Calculated properties

Within HSE06, Sb substituting for Sn in SrCaNi4Sn2 in P-6m2 (1 in 8) is found to have a substitution energy E_sub of -0.67 eV. SrMo31 in Fm-3m, no. 225 was studied in OFR2, where its N(E) within ~0.4 eV of EF equals 0.616 states/eV per atom. A neutral Pd vacancy (next to 2 Mg, 4 Mn and 6 Pd) in MgMn2Pd5 in I4/mmm (32-atom cell, from the pure elements) was studied in PET-OMat-S (machine-learned potential), where its E_f equals 1.70 eV. The (001) surface of SrPtH4 in Immm (10.5 Å film) was studied in HSE06, where its surface energy per unit area equals 0.23 J/m².